First-principles data

P at an Mo site in a-MoN, mean over sites | r2SCAN (remark: not checked against measurements; a learned potential made the glass; some hops don't start from their lowest state; some hops end in hardly any well; sites were chosen for an easy hop of the host's atom) | barrier to hop into a neighbouring Mo vacancy: 1.14 eV